{"compound": "Sn-O bond breaking by acid hydrolysis (H₃O⁺, aqueous) in the Sn(OH)₃-OSn(OH)₃ cluster model of SnO₂", "system": "3 extra explicit H2O, [etchant] = 1 M, hydrolysis pathway", "method": "ωB97M-V/SMD//B3LYP-D4", "remark": "this method missed its lab check; the metal has fewer neighbors than in many solids, so may react far more easily than its film; the metal may hold too few waters; ωB97M-V's barriers on metals are below measured ones; forms with a further bridge, which can be much lower, were left out", "gas-phase electronic part of the Gibbs energy barrier at 25 °C [kJ/mol]": 54.4, "continuum solvation part of the Gibbs energy barrier at 25 °C [kJ/mol]": -4.7, "zero-point part of the Gibbs energy barrier at 25 °C [kJ/mol]": -1.8, "thermal enthalpy part of the Gibbs energy barrier at 25 °C [kJ/mol]": -1.7, "entropic (-TΔS) part of the Gibbs energy barrier at 25 °C [kJ/mol]": 2.5}
{"compound": "NH₂O⁻-induced splitting of the Si–N bond of the water-solvated silicon nitride cluster Si(OH)₃-N(SiH₃)₂", "system": "plus 3 explicit H2O, etchant conc. 1 M, proceeding associatively", "method": "ωB97M-V/SMD//B3LYP-D4", "remark": "this method missed its lab check; ωB97M-V's Si-N barriers are far below those from measured etch rates", "gas-phase electronic part of the Gibbs energy barrier at 25 °C [kJ/mol]": 66.8, "continuum solvation part of the Gibbs energy barrier at 25 °C [kJ/mol]": -4.3, "zero-point part of the Gibbs energy barrier at 25 °C [kJ/mol]": 0.8, "thermal enthalpy part of the Gibbs energy barrier at 25 °C [kJ/mol]": -3.7, "entropic (-TΔS) part of the Gibbs energy barrier at 25 °C [kJ/mol]": 11.1}
{"compound": "Si–O scission (cluster: Si(CH₃)(OH)₂-OSiH₃, model for: low-k OSG, etchant: aq. HF₂⁻)", "system": "plus 3 explicit H2O, etchant conc. 1 M, proceeding associatively", "method": "ωB97M-V/SMD//B3LYP-D4", "remark": "this method missed its lab check", "gas-phase electronic part of the Gibbs energy barrier at 25 °C [kJ/mol]": -74.1, "continuum solvation part of the Gibbs energy barrier at 25 °C [kJ/mol]": 68.1, "zero-point part of the Gibbs energy barrier at 25 °C [kJ/mol]": 9.0, "thermal enthalpy part of the Gibbs energy barrier at 25 °C [kJ/mol]": -2.5, "entropic (-TΔS) part of the Gibbs energy barrier at 25 °C [kJ/mol]": 57.2}
{"compound": "the aqueous cleavage of the Si-N bond of Si(NH2)2F-NHSiH3 (a cluster model of silicon nitride) by HF", "system": "2 further explicit waters, etchant at 1 mol/L, associative path", "method": "ωB97M-V/SMD//B3LYP-D4", "remark": "this method missed its lab check; probably overstates the barrier, as another protonated group would leave first; ωB97M-V's Si-N barriers are far below those from measured etch rates", "gas-phase electronic part of the Gibbs energy barrier at 25 °C [kJ/mol]": 56.5, "continuum solvation part of the Gibbs energy barrier at 25 °C [kJ/mol]": 7.1, "zero-point part of the Gibbs energy barrier at 25 °C [kJ/mol]": -8.4, "thermal enthalpy part of the Gibbs energy barrier at 25 °C [kJ/mol]": -4.2, "entropic (-TΔS) part of the Gibbs energy barrier at 25 °C [kJ/mol]": 9.1}
{"compound": "cleavage of the Si–O bond by the oxygen atom of NH₂OH in a SiF₃-OSi(OH)₃ cluster representing SiO₂ in water", "system": "plus 3 explicit H2O, etchant conc. 1 M, proceeding associatively", "method": "ωB97M-V/SMD//B3LYP-D4", "remark": "this method missed its lab check; a lower path may exist", "gas-phase electronic part of the Gibbs energy barrier at 25 °C [kJ/mol]": 77.3, "continuum solvation part of the Gibbs energy barrier at 25 °C [kJ/mol]": -31.1, "zero-point part of the Gibbs energy barrier at 25 °C [kJ/mol]": -8.2, "thermal enthalpy part of the Gibbs energy barrier at 25 °C [kJ/mol]": -3.3, "entropic (-TΔS) part of the Gibbs energy barrier at 25 °C [kJ/mol]": 7.8}
{"compound": "aqueous cleavage of the Si-Cl bond of Si(OSiH3)(OH)2-Cl (a cluster model of SiO2 with leftover Cl) by acid hydrolysis with H3O⁺", "system": "plus 3 explicit H2O, etchant conc. 1 M, proceeding associatively", "method": "ωB97M-V/SMD//B3LYP-D4", "remark": "this method missed its lab check; probably too high, as the hydronium must stay beside the bond", "gas-phase electronic part of the Gibbs energy barrier at 25 °C [kJ/mol]": 83.3, "continuum solvation part of the Gibbs energy barrier at 25 °C [kJ/mol]": -93.3, "zero-point part of the Gibbs energy barrier at 25 °C [kJ/mol]": 9.7, "thermal enthalpy part of the Gibbs energy barrier at 25 °C [kJ/mol]": -7.0, "entropic (-TΔS) part of the Gibbs energy barrier at 25 °C [kJ/mol]": 68.5}
{"compound": "the aqueous cleavage of the Si-O bond of Si(OSiH3)2(CH3)-OSiH3 (a cluster model of a low-k organosilicate) by F⁻ with NH4⁺", "system": "3 further explicit waters, etchant at 1 mol/L, its parts already together, associative path", "method": "ωB97M-V/SMD//B3LYP-D4", "remark": "this method missed its lab check", "gas-phase electronic part of the Gibbs energy barrier at 25 °C [kJ/mol]": -19.4, "continuum solvation part of the Gibbs energy barrier at 25 °C [kJ/mol]": 23.3, "zero-point part of the Gibbs energy barrier at 25 °C [kJ/mol]": 9.7, "thermal enthalpy part of the Gibbs energy barrier at 25 °C [kJ/mol]": -3.0, "entropic (-TΔS) part of the Gibbs energy barrier at 25 °C [kJ/mol]": 65.4}
{"compound": "nucleophilic cleavage of the Si–Cl bond in Si(SiH₃)₃–Cl (a cluster model for Si following a halogen etch) by the F⁻ anion in aqueous media", "system": "plus 4 explicit H2O, etchant conc. 1 M, proceeding associatively", "method": "ωB97M-V/SMD//B3LYP-D4", "remark": "this method missed its lab check; rough, as its top isn't a saddle", "gas-phase electronic part of the Gibbs energy barrier at 25 °C [kJ/mol]": 109.0, "continuum solvation part of the Gibbs energy barrier at 25 °C [kJ/mol]": -57.0, "zero-point part of the Gibbs energy barrier at 25 °C [kJ/mol]": -4.4, "thermal enthalpy part of the Gibbs energy barrier at 25 °C [kJ/mol]": 1.0, "entropic (-TΔS) part of the Gibbs energy barrier at 25 °C [kJ/mol]": -3.9}
{"compound": "attack of aqueous OH⁻ on SiGe beneath its native oxide (modeled by the Si(OSiH₃)(GeH₃)₂-GeH₃ cluster) with rupture of the Si–Ge bond", "system": "plus 3 explicit H2O, etchant conc. 1 M, proceeding associatively", "method": "ωB97M-V/SMD//B3LYP-D4", "remark": "this method missed its lab check; rough, as its top isn't a saddle; ωB97M-V's barriers for Ge and SiGe are far above those from measured etch rates", "gas-phase electronic part of the Gibbs energy barrier at 25 °C [kJ/mol]": -34.9, "continuum solvation part of the Gibbs energy barrier at 25 °C [kJ/mol]": 6.0, "zero-point part of the Gibbs energy barrier at 25 °C [kJ/mol]": 9.2, "thermal enthalpy part of the Gibbs energy barrier at 25 °C [kJ/mol]": 1.1, "entropic (-TΔS) part of the Gibbs energy barrier at 25 °C [kJ/mol]": 53.1}
{"compound": "the aqueous oxidation of the Si-Si bond of SiHF2-SiH3 (a cluster model of silicon) by HO2⁻", "system": "3 further explicit waters, etchant at 1 mol/L, multistep oxidation", "method": "ωB97M-V/SMD//B3LYP-D4", "remark": "this method missed its lab check; another path, with a much lower barrier, may be taken instead", "gas-phase electronic part of the Gibbs energy barrier at 25 °C [kJ/mol]": 30.4, "continuum solvation part of the Gibbs energy barrier at 25 °C [kJ/mol]": 9.8, "zero-point part of the Gibbs energy barrier at 25 °C [kJ/mol]": -5.7, "thermal enthalpy part of the Gibbs energy barrier at 25 °C [kJ/mol]": -0.1, "entropic (-TΔS) part of the Gibbs energy barrier at 25 °C [kJ/mol]": 1.9}
{"compound": "Ge(GeH₃)₂(OH)-H oxidation at the Ge-H bond (Ge cluster model, oxidant: HO₂⁻, solvent: water)", "system": "3 additional explicit water molecules, 1 M etchant, single-step oxidation", "method": "ωB97M-V/SMD//B3LYP-D4", "remark": "this method missed its lab check; B3LYP-D4 and ωB97M-V disagree, so the saddle may be misplaced; probably too high, as this functional overestimates saddles with a long O-O bond; ωB97M-V's barriers for Ge and SiGe are far above those from measured etch rates", "gas-phase electronic part of the Gibbs energy barrier at 25 °C [kJ/mol]": 37.9, "continuum solvation part of the Gibbs energy barrier at 25 °C [kJ/mol]": 43.5, "zero-point part of the Gibbs energy barrier at 25 °C [kJ/mol]": -3.7, "thermal enthalpy part of the Gibbs energy barrier at 25 °C [kJ/mol]": 2.3, "entropic (-TΔS) part of the Gibbs energy barrier at 25 °C [kJ/mol]": 48.9}
{"compound": "aqueous-phase reaction of OH⁻ with Si(OH)₃-SiH₃ (Si cluster model) that breaks the Si-Si bond", "system": "plus 2 explicit H2O, etchant conc. 1 M, proceeding associatively", "method": "ωB97M-V/SMD//B3LYP-D4", "remark": "this method missed its lab check", "gas-phase electronic part of the Gibbs energy barrier at 25 °C [kJ/mol]": 26.5, "continuum solvation part of the Gibbs energy barrier at 25 °C [kJ/mol]": 15.1, "zero-point part of the Gibbs energy barrier at 25 °C [kJ/mol]": -0.9, "thermal enthalpy part of the Gibbs energy barrier at 25 °C [kJ/mol]": -3.3, "entropic (-TΔS) part of the Gibbs energy barrier at 25 °C [kJ/mol]": 8.4}
{"compound": "aqueous cleavage of the Sn-O bond of Sn(OH)3-OIn(OH)2(H2O) (a cluster model of an oxide of In, Ga, Zn or Sn, such as IGZO or ITO) by HF", "system": "plus 3 explicit H2O, etchant conc. 1 M, route beginning with attachment of the incoming group to the metal", "method": "ωB97M-V/SMD//B3LYP-D4", "remark": "this method missed its lab check; the metal has fewer neighbors than in many solids, so may react far more easily than its film; the metal may hold too few waters; ωB97M-V's barriers on metals are below measured ones; forms with a further bridge, which can be much lower, were left out", "gas-phase electronic part of the Gibbs energy barrier at 25 °C [kJ/mol]": 69.4, "continuum solvation part of the Gibbs energy barrier at 25 °C [kJ/mol]": -18.8, "zero-point part of the Gibbs energy barrier at 25 °C [kJ/mol]": 0.9, "thermal enthalpy part of the Gibbs energy barrier at 25 °C [kJ/mol]": -1.8, "entropic (-TΔS) part of the Gibbs energy barrier at 25 °C [kJ/mol]": 3.1}
{"compound": "Si-O bond cleavage in Si(OH)₃-OH by HF₂⁻ in aqueous solution", "system": "no further explicit waters, etchant at 1 mol/L, associative path", "method": "ωB97M-V/SMD//B3LYP-D4", "remark": "this method missed its lab check; with so few waters the separated reactants lie too high, so the etchant seems too reactive", "gas-phase electronic part of the Gibbs energy barrier at 25 °C [kJ/mol]": 40.0, "continuum solvation part of the Gibbs energy barrier at 25 °C [kJ/mol]": -13.3, "zero-point part of the Gibbs energy barrier at 25 °C [kJ/mol]": 4.8, "thermal enthalpy part of the Gibbs energy barrier at 25 °C [kJ/mol]": -1.5, "entropic (-TΔS) part of the Gibbs energy barrier at 25 °C [kJ/mol]": 4.9}
{"compound": "Si(NHSiH₃)₂(NH₂)-NH₂ + H₃O⁺ acid hydrolysis reaction in water (Si–N cleavage, silicon nitride cluster model)", "system": "plus 3 explicit H2O, etchant conc. 1 M, proceeding associatively", "method": "ωB97M-V/SMD//B3LYP-D4", "remark": "this method missed its lab check; the vibrations don't confirm a saddle; ωB97M-V's Si-N barriers are far below those from measured etch rates", "gas-phase electronic part of the Gibbs energy barrier at 25 °C [kJ/mol]": 49.2, "continuum solvation part of the Gibbs energy barrier at 25 °C [kJ/mol]": -36.1, "zero-point part of the Gibbs energy barrier at 25 °C [kJ/mol]": 3.9, "thermal enthalpy part of the Gibbs energy barrier at 25 °C [kJ/mol]": -2.8, "entropic (-TΔS) part of the Gibbs energy barrier at 25 °C [kJ/mol]": 7.0}
{"compound": "SiON wet-etch step in which HF₂⁻ cleaves the Si-O bond of the model cluster Si(NHSiH₃)(OSiH₃)(OH)-OSiH₃ in water", "system": "plus 3 explicit H2O, etchant conc. 1 M, proceeding associatively", "method": "ωB97M-V/SMD//B3LYP-D4", "remark": "this method missed its lab check", "gas-phase electronic part of the Gibbs energy barrier at 25 °C [kJ/mol]": -107.1, "continuum solvation part of the Gibbs energy barrier at 25 °C [kJ/mol]": 75.5, "zero-point part of the Gibbs energy barrier at 25 °C [kJ/mol]": 13.6, "thermal enthalpy part of the Gibbs energy barrier at 25 °C [kJ/mol]": -2.9, "entropic (-TΔS) part of the Gibbs energy barrier at 25 °C [kJ/mol]": 62.4}
{"compound": "aqueous cleavage of the Sn-O bond of Sn(OH)3-OZn(OH)(H2O)2 (a cluster model of an oxide of In, Ga, Zn or Sn, such as IGZO or ITO) by acid hydrolysis with H3O⁺", "system": "3 extra explicit H2O, [etchant] = 1 M, hydrolysis pathway", "method": "ωB97M-V/SMD//B3LYP-D4", "remark": "this method missed its lab check; the metal has fewer neighbors than in many solids, so may react far more easily than its film; the metal may hold too few waters; ωB97M-V's barriers on metals are below measured ones; forms with a further bridge, which can be much lower, were left out", "gas-phase electronic part of the Gibbs energy barrier at 25 °C [kJ/mol]": 45.3, "continuum solvation part of the Gibbs energy barrier at 25 °C [kJ/mol]": 30.4, "zero-point part of the Gibbs energy barrier at 25 °C [kJ/mol]": -0.5, "thermal enthalpy part of the Gibbs energy barrier at 25 °C [kJ/mol]": -2.4, "entropic (-TΔS) part of the Gibbs energy barrier at 25 °C [kJ/mol]": 3.2}
{"compound": "Si-Ge bond oxidation in SiGe (modeled as a SiHF₂-GeH₃ cluster) by peracetic acid (PAA) in aqueous solution", "system": "with 3 extra water molecules treated explicitly, 1 mol L⁻¹ etchant, oxidation via a multistep mechanism", "method": "ωB97M-V/SMD//B3LYP-D4", "remark": "this method missed its lab check; ωB97M-V's barriers for Ge and SiGe are far above those from measured etch rates", "gas-phase electronic part of the Gibbs energy barrier at 25 °C [kJ/mol]": 23.1, "continuum solvation part of the Gibbs energy barrier at 25 °C [kJ/mol]": -29.0, "zero-point part of the Gibbs energy barrier at 25 °C [kJ/mol]": 1.4, "thermal enthalpy part of the Gibbs energy barrier at 25 °C [kJ/mol]": 0.5, "entropic (-TΔS) part of the Gibbs energy barrier at 25 °C [kJ/mol]": 52.9}
{"compound": "NH₃-assisted hydrolysis of the Si–N bond in the silicon nitride cluster model Si(NHSiH₃)₃-NH₂ in aqueous solution", "system": "plus 3 explicit H2O, etchant conc. 1 M, proceeding associatively", "method": "ωB97M-V/SMD//B3LYP-D4", "remark": "this method missed its lab check; ωB97M-V's Si-N barriers are far below those from measured etch rates", "gas-phase electronic part of the Gibbs energy barrier at 25 °C [kJ/mol]": 11.0, "continuum solvation part of the Gibbs energy barrier at 25 °C [kJ/mol]": -15.2, "zero-point part of the Gibbs energy barrier at 25 °C [kJ/mol]": 10.0, "thermal enthalpy part of the Gibbs energy barrier at 25 °C [kJ/mol]": -5.3, "entropic (-TΔS) part of the Gibbs energy barrier at 25 °C [kJ/mol]": 67.8}
{"compound": "the aqueous cleavage of the Ge-O bond of Ge(OH)2F-OGe(OH)3 (a cluster model of GeO2) by HF", "system": "3 further explicit waters, etchant at 1 mol/L, associative path", "method": "ωB97M-V/SMD//B3LYP-D4", "remark": "this method missed its lab check", "gas-phase electronic part of the Gibbs energy barrier at 25 °C [kJ/mol]": 4.1, "continuum solvation part of the Gibbs energy barrier at 25 °C [kJ/mol]": 18.2, "zero-point part of the Gibbs energy barrier at 25 °C [kJ/mol]": -3.0, "thermal enthalpy part of the Gibbs energy barrier at 25 °C [kJ/mol]": -0.7, "entropic (-TΔS) part of the Gibbs energy barrier at 25 °C [kJ/mol]": 2.0}
{"compound": "H₃PO₄-promoted aqueous-phase hydrolysis of the Si-N linkage in the Si(OH)₃-NHBH₂ cluster representing SiBN", "system": "extra explicit H2O: 3, etchant: 1 mol/L, pathway: direct, no adduct", "method": "ωB97M-V/SMD//B3LYP-D4", "remark": "this method missed its lab check; ωB97M-V's Si-N barriers are far below those from measured etch rates", "gas-phase electronic part of the Gibbs energy barrier at 25 °C [kJ/mol]": -29.8, "continuum solvation part of the Gibbs energy barrier at 25 °C [kJ/mol]": 56.5, "zero-point part of the Gibbs energy barrier at 25 °C [kJ/mol]": 12.0, "thermal enthalpy part of the Gibbs energy barrier at 25 °C [kJ/mol]": -0.1, "entropic (-TΔS) part of the Gibbs energy barrier at 25 °C [kJ/mol]": 54.4}
{"compound": "aqueous cleavage of the Si-N bond of Si(NH2)3-NHSiH3 (a cluster model of silicon nitride) by NH2OH (by its O)", "system": "plus 3 explicit H2O, etchant conc. 1 M, proceeding associatively", "method": "ωB97M-V/SMD//B3LYP-D4", "remark": "this method missed its lab check; ωB97M-V's Si-N barriers are far below those from measured etch rates", "gas-phase electronic part of the Gibbs energy barrier at 25 °C [kJ/mol]": 83.7, "continuum solvation part of the Gibbs energy barrier at 25 °C [kJ/mol]": -70.7, "zero-point part of the Gibbs energy barrier at 25 °C [kJ/mol]": 6.2, "thermal enthalpy part of the Gibbs energy barrier at 25 °C [kJ/mol]": -0.8, "entropic (-TΔS) part of the Gibbs energy barrier at 25 °C [kJ/mol]": 52.6}
{"compound": "reaction of the H₂PO₄⁻ anion with Al(OH)₂(H₂O)–NHAl(OH)₂(H₂O) (model compound for AlN) that cleaves the Al–N linkage in water", "system": "plus 3 explicit H2O, etchant conc. 1 M, route beginning with attachment of the incoming group to the metal", "method": "ωB97M-V/SMD//B3LYP-D4", "remark": "this method missed its lab check; the metal has fewer neighbors than in many solids, so may react far more easily than its film; the metal may hold too few waters; ωB97M-V's barriers on metals are below measured ones; forms with a further bridge, which can be much lower, were left out", "gas-phase electronic part of the Gibbs energy barrier at 25 °C [kJ/mol]": -37.9, "continuum solvation part of the Gibbs energy barrier at 25 °C [kJ/mol]": 89.7, "zero-point part of the Gibbs energy barrier at 25 °C [kJ/mol]": -9.2, "thermal enthalpy part of the Gibbs energy barrier at 25 °C [kJ/mol]": -0.9, "entropic (-TΔS) part of the Gibbs energy barrier at 25 °C [kJ/mol]": 2.4}
{"compound": "aqueous cleavage of the Si-O bond of Si(C3H7)(OH)2-OSiH3 (a cluster model of a low-k film or a silane's monolayer) by HF with H3O⁺", "system": "3 additional explicit water molecules, 1 M preassociated etchant, associative pathway", "method": "ωB97M-V/SMD//B3LYP-D4", "remark": "this method missed its lab check", "gas-phase electronic part of the Gibbs energy barrier at 25 °C [kJ/mol]": -64.4, "continuum solvation part of the Gibbs energy barrier at 25 °C [kJ/mol]": 65.8, "zero-point part of the Gibbs energy barrier at 25 °C [kJ/mol]": 8.7, "thermal enthalpy part of the Gibbs energy barrier at 25 °C [kJ/mol]": -1.0, "entropic (-TΔS) part of the Gibbs energy barrier at 25 °C [kJ/mol]": 58.7}
{"compound": "aqueous cleavage of the Si-Ge bond of Si(OSiH3)(GeH3)2-GeH3 (a cluster model of SiGe under its native oxide) by water", "system": "pure water, 3 explicit water molecules added, direct reaction, no adduct formed", "method": "ωB97M-V/SMD//B3LYP-D4", "remark": "this method missed its lab check; ωB97M-V's barriers for Ge and SiGe are far above those from measured etch rates", "gas-phase electronic part of the Gibbs energy barrier at 25 °C [kJ/mol]": 92.0, "continuum solvation part of the Gibbs energy barrier at 25 °C [kJ/mol]": -51.2, "zero-point part of the Gibbs energy barrier at 25 °C [kJ/mol]": -2.1, "thermal enthalpy part of the Gibbs energy barrier at 25 °C [kJ/mol]": -0.7, "entropic (-TΔS) part of the Gibbs energy barrier at 25 °C [kJ/mol]": 48.2}
{"compound": "the aqueous oxidation of the Ge-Si bond of GeH2(SiH3)-SiH3 (a cluster model of SiGe) by ClO⁻", "system": "3 further explicit waters, etchant at 1 mol/L, one-step oxidation", "method": "ωB97M-V/SMD//B3LYP-D4", "remark": "this method missed its lab check; ωB97M-V's barriers for Ge and SiGe are far above those from measured etch rates", "gas-phase electronic part of the Gibbs energy barrier at 25 °C [kJ/mol]": -60.9, "continuum solvation part of the Gibbs energy barrier at 25 °C [kJ/mol]": 51.1, "zero-point part of the Gibbs energy barrier at 25 °C [kJ/mol]": 10.3, "thermal enthalpy part of the Gibbs energy barrier at 25 °C [kJ/mol]": -2.2, "entropic (-TΔS) part of the Gibbs energy barrier at 25 °C [kJ/mol]": 59.0}
{"compound": "aqueous cleavage of the Si-F bond of Si(OSiH3)2(OH)-F (a cluster model of fluorinated SiO2) by water", "system": "associative pathway in pure water, 3 extra explicit H2O", "method": "ωB97M-V/SMD//B3LYP-D4", "remark": "this method missed its lab check", "gas-phase electronic part of the Gibbs energy barrier at 25 °C [kJ/mol]": 36.0, "continuum solvation part of the Gibbs energy barrier at 25 °C [kJ/mol]": -28.9, "zero-point part of the Gibbs energy barrier at 25 °C [kJ/mol]": 5.8, "thermal enthalpy part of the Gibbs energy barrier at 25 °C [kJ/mol]": -4.9, "entropic (-TΔS) part of the Gibbs energy barrier at 25 °C [kJ/mol]": 56.5}
{"compound": "HF-promoted aqueous-phase hydrolysis of the Si-O linkage in the Si(OSiH₃)(OH)₂-OSiH₃ cluster representing SiO₂", "system": "plus 3 explicit H2O, etchant conc. 1 M, proceeding associatively", "method": "ωB97M-V/SMD//B3LYP-D4", "remark": "this method missed its lab check", "gas-phase electronic part of the Gibbs energy barrier at 25 °C [kJ/mol]": 29.6, "continuum solvation part of the Gibbs energy barrier at 25 °C [kJ/mol]": -11.6, "zero-point part of the Gibbs energy barrier at 25 °C [kJ/mol]": 6.5, "thermal enthalpy part of the Gibbs energy barrier at 25 °C [kJ/mol]": -6.7, "entropic (-TΔS) part of the Gibbs energy barrier at 25 °C [kJ/mol]": 72.1}
{"compound": "the aqueous cleavage of the Si-Si bond of SiH3-SiH3 (a cluster model of silicon) by OH⁻ with N(CH3)4⁺", "system": "3 further explicit waters, etchant at 1 mol/L, its parts already together, associative path", "method": "ωB97M-V/SMD//B3LYP-D4", "remark": "this method missed its lab check", "gas-phase electronic part of the Gibbs energy barrier at 25 °C [kJ/mol]": -63.4, "continuum solvation part of the Gibbs energy barrier at 25 °C [kJ/mol]": 40.1, "zero-point part of the Gibbs energy barrier at 25 °C [kJ/mol]": 12.3, "thermal enthalpy part of the Gibbs energy barrier at 25 °C [kJ/mol]": -2.8, "entropic (-TΔS) part of the Gibbs energy barrier at 25 °C [kJ/mol]": 55.3}
{"compound": "reaction of the H₂PO₄⁻ anion with Sn(OH)₃–OSn(OH)₃ (model compound for SnO₂) that cleaves the Sn–O linkage in water", "system": "plus 3 explicit H2O, etchant conc. 1 M, route beginning with attachment of the incoming group to the metal", "method": "ωB97M-V/SMD//B3LYP-D4", "remark": "this method missed its lab check; the metal has fewer neighbors than in many solids, so may react far more easily than its film; the metal may hold too few waters; ωB97M-V's barriers on metals are below measured ones; forms with a further bridge, which can be much lower, were left out", "gas-phase electronic part of the Gibbs energy barrier at 25 °C [kJ/mol]": 50.1, "continuum solvation part of the Gibbs energy barrier at 25 °C [kJ/mol]": -17.3, "zero-point part of the Gibbs energy barrier at 25 °C [kJ/mol]": 3.2, "thermal enthalpy part of the Gibbs energy barrier at 25 °C [kJ/mol]": -4.6, "entropic (-TΔS) part of the Gibbs energy barrier at 25 °C [kJ/mol]": 9.1}
{"compound": "oxidation of the Ge–Si bond in the SiGe cluster model Ge(SiH₃)(OH)₂-SiH₃ by H₂O₂ in aqueous solution", "system": "with 2 extra water molecules treated explicitly, 1 mol L⁻¹ etchant, oxidation via a multistep mechanism", "method": "ωB97M-V/SMD//B3LYP-D4", "remark": "this method missed its lab check; ωB97M-V's barriers for Ge and SiGe are far above those from measured etch rates", "gas-phase electronic part of the Gibbs energy barrier at 25 °C [kJ/mol]": 16.0, "continuum solvation part of the Gibbs energy barrier at 25 °C [kJ/mol]": 18.4, "zero-point part of the Gibbs energy barrier at 25 °C [kJ/mol]": 1.4, "thermal enthalpy part of the Gibbs energy barrier at 25 °C [kJ/mol]": -0.4, "entropic (-TΔS) part of the Gibbs energy barrier at 25 °C [kJ/mol]": 50.9}
{"compound": "Si–Ge bond oxidation by aqueous H₂O₂/HCl in the SiH₂(GeH₃)-GeH₃ cluster model of SiGe", "system": "concerted oxidation pathway, 3 extra explicit waters, 1 mol L⁻¹ pre-associated etchant", "method": "ωB97M-V/SMD//B3LYP-D4", "remark": "this method missed its lab check; ωB97M-V's barriers for Ge and SiGe are far above those from measured etch rates", "gas-phase electronic part of the Gibbs energy barrier at 25 °C [kJ/mol]": 76.5, "continuum solvation part of the Gibbs energy barrier at 25 °C [kJ/mol]": 19.0, "zero-point part of the Gibbs energy barrier at 25 °C [kJ/mol]": -4.4, "thermal enthalpy part of the Gibbs energy barrier at 25 °C [kJ/mol]": 2.6, "entropic (-TΔS) part of the Gibbs energy barrier at 25 °C [kJ/mol]": 45.8}